First-principles data

When the band of the skeletal bend at CH bonded to two C and Hf (the lower in wavenumber of 2 such; 4 modes per cell) at the reacting site before the step O-Hf(C5H5)2Cl* + H2O → O-Hf(C5H5)2(OH)* + HCl (earlier: HfCp2Cl2 binds at O-H and loses Cl as HCl) on alpha-cristobalite SiO2 (101) surface carrying 4.9 × 10¹⁴ single silanols/cm² (A_cell = 1.6 nm²) is calculated with r²SCAN+rVV10 (remark: such values missed their lab check in r2SCAN+rVV10), the min. harmonic freq. in the band is 620 1/cm and the highest harmonic frequency in the band is 638 1/cm.